First-principles data

crystal & space group & case & method & result \\
\hline
Ag5Se4Sr & Immm & neutral vacant Se site (6-fold site), 30-atom cell & DFT-PBEsol & DOS near EF (about ±0.4 eV) 0.423 states/eV per atom \\
Ca3Pt2Rh2Ge4 & Immm & neutral Ca vacancy (12-fold site), 33-atom cell & DFT-r2SCAN & DOS near EF (about ±0.4 eV) 0.382 states/eV per atom \\
C3NbTi5 & C2/m & Ag at the Ti position (site 2 of 4), 1 in 20 & DFT-HSE06 & DOS near EF (about ±0.4 eV) 0.416 states/eV per atom \\
NNb8 & P42/mnm & F at the N position, 1 in 4 & DFT-HSE06 & DOS near EF (about ±0.4 eV) 0.657 states/eV per atom \\
CSiTaV & P-3m1 & O at the C position (next to 6 V), 1 in 8 & DFT-r2SCAN & DOS near EF (about ±0.4 eV) 0.438 states/eV per atom \\
NiRhAl4 & P4/mmm & - & rSCAN & DOS near EF (about ±0.4 eV) 0.439 states/eV per atom; ΔH_mix relative to RhAl2 (Fm-3m) and NiAl2 (Fm-3m) 6.605 meV/atom \\
Co3Sn4 & R-3m & neutral vacant Sn site (6-fold site), 28-atom cell & vdW-DF-cx & DOS near EF (about ±0.4 eV) 0.925 states/eV per atom; spin polarisation in the vicinity of the Fermi level -25.27 %; M_tot per cell 5.399 Bohr magnetons; largest single-site spin moment (m_max) 0.991 Bohr magnetons \\
Cr3Si-type AlMo3 & - & Bi at the Mo position, 16.7% Bi & rVV10 & DOS near EF (about ±0.4 eV) 0.824 states/eV per atom \\